Calculated properties

Sr₂TiSnO₆ (I4/m, no. 87), +3% axial strain in the [001] direction / GGA-PBE / electron effective mass: 0.55 electron masses
Zn₂SSe (P3m1, no. 156), +0.75% biaxial strain parallel to (0001) / LDA / electron effective mass: 0.14 electron masses
BaPbZr₂O₆ (P4/mmm, no. 123) / GGA-PBEsol (remark: doubtful) / electron effective mass: 0.90 electron masses
silicon diselenide (SiSe₂) (C2, no. 5), +2% biaxial strain parallel to (001) / GGA-PBEsol / electron effective mass: 0.47 electron masses
YbZnS2 (R-3m), at 2 GPa / GGA-PBE / electron effective mass: 0.32 electron masses
LiAlO2 (C2/m), on the lattice of LiCrO2 / GGA-PBEsol / electron effective mass: 0.48 electron masses
WMoS₂Se₂ (P3m1, no. 156), -1% biaxial strain parallel to (0001) / GFN1-xTB (tight binding) / electron effective mass: 0.83 electron masses
pseudobrookite magnesium dititanate, +2% biaxial (100) strain at constant perpendicular cell length / GGA-PBEsol (remark: doubtful) / electron effective mass: 1.89 electron masses
Al₂Ga₂P₃As (Pm, no. 6), at p = 1.5 GPa / GGA-PBE (remark: doubtful) / electron effective mass: 0.26 electron masses
WSSe, sheet, -1% biaxial strain in its plane / r²SCAN (remark: doubtful) / electron effective mass: 0.34 electron masses
AuInCl₄ (C2/m, no. 12) / PBEsol+D3(BJ) / electron effective mass: 0.45 electron masses
K₂Ag₂SeTe (P4mm, no. 99) / mBJ / electron effective mass: 0.29 electron masses
hexagonal diamond Si (P63/mmc) / GGA-PBEsol / electron effective mass: 0.27 electron masses; vs experiment: Si (phase not stated): electron mass 0.19 m_e (light electrons (smaller of two masses))
SnSiSe₂F₂ (Pmn2₁, no. 31) / GLLB-SC / electron effective mass: 2.76 electron masses
GaAl2N3 (Immm) / LDA / electron effective mass: 0.38 electron masses
InGaSe₂ (R3m, no. 160) / PBE+D3(BJ) / electron effective mass: 0.07 electron masses
GeSc₂Se₂Te₂ (I4̄m2, no. 119) / r²SCAN / electron effective mass: 0.38 electron masses
In₂Ga₅P₇ (R3m, no. 160), +1.5% biaxial (0001) strain at constant perpendicular cell length / GGA-PBE / electron effective mass: 0.07 electron masses
Lu2GaScS6 (P-6m2) / GGA-PBEsol / electron effective mass: 0.35 electron masses
Cu₂GaAlO₄ (C2/m, no. 12) / mBJ / electron effective mass: 0.62 electron masses
SnGe₃O₈ (Immm, no. 71) / GGA-PBE / electron effective mass: 0.21 electron masses
Ga₃Al₂Sb₅ (Imm2, no. 44) / vdW-DF-C09 (remark: doubtful) / electron effective mass: 0.04 electron masses
Ge₄STe₃ (Pm, no. 6), +4.5% biaxial strain parallel to (010) / rev-vdW-DF2 (remark: doubtful: the gap is so narrow that the bands may be inverted) / electron effective mass: 0.31 electron masses
BiGaSe₂Te (Cm, no. 8) / r²SCAN / electron effective mass: 0.34 electron masses